r²SCAN gives Ag3Au2In in C2/m a formation energy per atom of -0.11 eV per atom.
r²SCAN+rVV10 gives PbBi₃ in Im3̄m, no. 229 a majority-minus-minority spin polarisation of the current of 0.00 %, a root mean square Fermi velocity of 13.50 10⁵ m/s, a lowest Drude plasma frequency in any crystal direction of 7.83 eV, a ρλ of 11.6 10⁻¹⁶ Ω m², a ρ_0λ along the optimal transport axis of 11.6 10⁻¹⁶ Ω m² and a resistivity scaling figure of merit ρ_0 × λ (worst axis) of 11.6 10⁻¹⁶ Ω m².
HSE06 gives willemite-II Si₃N₄ in I4̄3d, no. 220 a minimum vertical separation between the two lowest conduction bands near the CBM (HSE06, up to 5 eV) of 0.03 eV and a HSE06-calculated limited DOS effective mass of electrons of 2.67 mₑ.
r²SCAN gives YRu₂GeC in Cmcm, no. 63 (spin-orbit: if heavy) a ρ(300 K) for 8 nm × 8 nm wire (r2SCAN, SOC-corrected where applicable) of 50.1 μΩ cm.
r²SCAN gives HgBe4Te4Se in R3m a bulk modulus B_0 of 57 GPa.
r²SCAN+rVV10 gives Ac2PbSe in I41/amd a crystal density of 8.49 g/cc, an energy above the convex hull of competing phases of -13 meV/atom, a cohesive energy E_c of 4.86 eV per atom and a DOS at the Fermi level of 0.16 per eV per atom.
HSE06 gives CaCuPt2O6 in C2/m a thermal-conductivity-weighted median phonon mean free path at 300 K from HSE06 BTE calculations of 64.8 nm and a 4-phonon scattering normalised by total scattering for heat-transporting modes at 300 K (phonon Boltzmann equation, HSE06 hybrid DFT) of 4.8 %.
vdW-DF-cx predicts that ZrTa3S8 in Pmma has an average volume per atom of 19.3 A^3/atom.
r²SCAN gives tetragonal PtS (temperature: 300) a lattice contribution to the c-axis thermal conductivity at 300 K from Boltzmann transport theory at the r2SCAN level of 73.67 W m⁻¹ K⁻¹.
r²SCAN+rVV10 gives CaBi2Ta2O9 in C2/m a shear elastic modulus of 56 GPa and a modulus of elasticity of 140 GPa.
r²SCAN gives ScCo₄Cd in F4̄3m, no. 216 a crystal density of 7.97 g/cc, an energy above the convex hull of competing phases of 33 meV/atom, a cohesive energy E_c of 4.11 eV per atom and a DOS at the Fermi level of 1.01 per eV per atom.
r²SCANh gives AgZnF5 in C2/c a magnetic moment per atom of 0.00 μB/atom.
r²SCAN+rVV10 gives Heusler ScPd₂Sn a magnetic moment per atom of 0.00 μB/atom.
r²SCAN+rVV10 with the gap of HSE06, with independent particles gives NaSiB6 in Cmce a largest principal value of the long-wavelength refractive index n_∞ of 2.73 and an effective single-oscillator energy of 6.7 eV.
r²SCAN predicts that HfTa₄WN₆ in P3, no. 143 has a magnetic moment per atom of 0.00 μB/atom.
r²SCAN+rVV10 predicts that Sc₂OS in P6₃/mmc, no. 194 has a crystal density of 4.08 g/cc, an energy above the convex hull of competing phases of 128 meV/atom, a cohesive energy E_c of 6.18 eV per atom and a DOS at the Fermi level of 0.13 per eV per atom.
HSE06 gives Cu₂AgSnP₇ in P2₁/m, no. 11 an average volume per atom of 18.6 A^3/atom.
r²SCAN predicts that Ti₂Mo₂C₃ in R3̄m, no. 166 has a calculated bandgap of 0.00 eV.
r²SCAN predicts that Dy2Ge2O7 in Fd-3m has an average volume per atom of 11.1 A^3/atom.
r²SCAN predicts that TaSe₃ in P2₁/m, no. 11 (wavelength: 633, thickness: 10) has a CIELAB b* of 2, a CIELAB chroma of 2, a planar-surface α_s of 60 %, a luminous transmittance in daylight (10 nm film) of 30 %, a hyperbolic bandwidth of 0.00 eV and a polarization contrast in reflectance at 633 nm of 22 points.
r²SCAN+rVV10 predicts that NbV₃O₁₀ in P4̄m2, no. 115 has a magnetic moment per atom of 0.00 μB/atom.
r²SCAN gives BaPb₃Dy₂Ta₂O₁₂ in P2₁, no. 4 (remark: 4f moments left out) a magnetic moment per atom of 0.00 μB/atom.
r²SCAN predicts that Ni₃ZnAlGe₅ in Immm, no. 71 has a shear elastic modulus of 49 GPa and a modulus of elasticity of 129 GPa.
r²SCAN predicts that LaGaAlN₃ in Cc, no. 9 has a maximum thickness-mode coupling k_t² for longitudinal bulk acoustic waves of 2.8 %, a maximum longitudinal piezoelectric strain coefficient of 7.5 pC/N, a piezoelectric coefficient e_33 along the direction of its maximum of 1.05 C/m2, a max. clamped-film piezoelectric constant e31,f of 1.29 C/m2, a maximum longitudinal piezoelectric voltage coefficient of 42.7 mV m/N and a highest thin-film figure of merit for energy harvesting (e31,f²/ε) of 10.0 GPa.